SrLaFeSnO6 (Pc) | r2SCAN+U | energy of formation -2.69 eV per atom
orthorhombic Sc2Au(013) (No. 62) | r2SCAN meta-GGA | surface energy 1.55 J/m²